DFT results

formula & system & method & result \\
\hline
Sc/W co-doped orthorhombic Pbcn ZrO2 with 12.5% Sc and 6.25% W on the cation sites & fully relaxed, single Zr26Sc4W2O64 SQS & r2SCAN+rVV10 & Q_Bader(Sc), mean 2.14 e; Q_Bader(Zr), mean 2.69 e; Q_Bader(W), mean 3.15 e; Q_Bader(O), mean -1.33 e \\
(Sc, W) co-doped monoclinic Hf0.5Zr0.5O2 (P21/c) with 12.5% Sc and 6.25% W on the cation sites & fully relaxed, single Hf13Zr13Sc4W2O64 SQS & r2SCAN+rVV10 & Q_Bader(Sc), mean 2.13 e; Q_Bader(Hf), mean 2.72 e; Q_Bader(Zr), mean 2.68 e; Q_Bader(W), mean 3.13 e; Q_Bader(O), mean -1.33 e \\